DFT results

## Mg substituting for one Si atom in the outermost atomic layer of Si-terminated CoSi₂(111)
rev-vdW-DF2 results
remark: this method missed its lab check on pure metals; the thin clean slab is slightly more stable with its upper planes slid
E_sub (Mg replacing Si, solid Mg and Si as references): 0.38 eV
segregation energy relative to the equivalent site 6.1 Å below the surface (negative if this site is favored): -0.79 eV

## Co/Si-terminated CoSi(100) with one Si atom 3.0 Å below the surface replaced by F, relaxed F position: off-site
r2SCAN+rVV10 on rescaled rev-vdW-DF2 geometries results
remark: the same calculation in rev-vdW-DF2 missed its lab check on pure metals; the slab may have a lower magnetic state; the clean slab may be magnetic
substitution energy ΔE_sub (F source: HF gas minus 0.5 H₂, Si sink: solid Si): 4.23 eV

## substitutional Mo at the Si site 0.4 Å below the Sc-terminated ScSi(010) surface, axes c < a < b
r2SCAN+rVV10 on rescaled rev-vdW-DF2 geometries results
remark: the same calculation in rev-vdW-DF2 missed its lab check on pure metals; run without spin, though it may be magnetic
E_sub (Mo replacing Si, solid Mo and Si as references): 3.26 eV
segregation energy relative to the equivalent site 5.4 Å below the surface (negative if this site is favored): -0.21 eV

## Al/Sc-terminated Al₃Sc(111) with one Sc atom 2.6 Å below the surface replaced by Ge
rev-vdW-DF2 results
remark: this method missed its lab check on pure metals
E_sub (Ge replacing Sc, solid Ge and Sc as references): 2.48 eV
segregation energy relative to the equivalent site 4.9 Å below the surface (negative if this site is favored): -0.49 eV